Computed values

At the rev-vdW-DF2 level, Bi_Sn in Mg₇InSn₂ (I4/mmm) (Bi doping level: 25%) shows an average DOS within approximately ±0.4 eV of the Fermi level of 0.304 states/eV per atom.
According to TASK, neutral Cdᵢ in Mg₂CdZn₃O₆ (Pm) (24-atom simulation cell) (remark: doubtful) has a calculated maximum gap around the Fermi energy of 1.315 eV.
According to SevenNet-l3i5 (machine-learned potential), CsTaAsPO₈ (Cm) has a ΔEf of -2.17 eV/atom.
According to r2SCAN meta-GGA, Pb₇Bi₄Se₁₃ (P-1) has a length of lattice vector a of 4.255 Å, a lattice constant b of 7.405 Å and a unit-cell edge length c of 23.88 Å.
According to r2SCAN meta-GGA, Ag_Pt in fluorite-type platinum dialuminide (site fraction 1/8) has a length of lattice vector a of 5.920 Å, a mean dopant–neighbour distance over the 8 closest atoms of 2.635 Å and a relative change in mean atomic volume of 0.958 %.
At the r2SCAN meta-GGA level, TiVInC (11-20) (P6₃mc) (6.1 Å thick) shows a mean nearest-neighbour (NN) spacing of 2.187 Å, an extent of the slab's atomic coordinates along the surface normal of 4.673 Å and a minimum interatomic distance of 1.888 Å.
According to GGA-PBEsol, Ga_Zn (9-fold site) in Y₃Zn₄Al₇ (C2/m) (site fraction 1/12) has a ΔE_sub of -0.19 eV.
According to r2SCAN meta-GGA, the (11-20) surface of FeCoPtNi (R3m) (6.5 Å film) has a workfunction of 4.51 eV.
According to r2SCAN+rVV10, YScZnIn (1 1 0) (F-43m) (5.0 Å thick) has a workfunction of 3.53 eV.
At the DFT-LDA level, Hg_In (next to 2 N) in In₅NAs₄ (Imm2) (site fraction 1/15) shows an average DOS within approximately ±0.4 eV of the Fermi level of 0.262 states/eV per atom.
According to MACE-MPA-0 (machine-learned potential), La₆AlCrO₂ (Fm-3m) has a V/N of 25.9 Å3/atom.
According to MACE-MPA-0 (machine-learned potential), Cs₂SnCl₃Br (1 0 0) (I4mm) (11.0 Å thick) has an E_surf of 0.12 J m-2.